DFT results

Calculations on the band of the Si-O stretch of OH bonded to Si (mixed with the symmetric N-C stretch of CH3 bonded to N; the higher in wavenumber of 2 such; one mode per cell) at the reacting site before the step O-Mo(NMe2)3* → O-MoH(NMe2)2* + MeN=CH2 (earlier: Mo(NMe2)4 binds at O-H and loses NMe2 as HNMe2) on α-cristobalite SiO₂(101) with a single-silanol density of 4.9 nm⁻² (A_cell = 1.6 nm²) with rev-vdW-DF2 (remark: such values missed their lab check in r2SCAN+rVV10) yield a harmonic normal-mode frequency of 931 1/cm.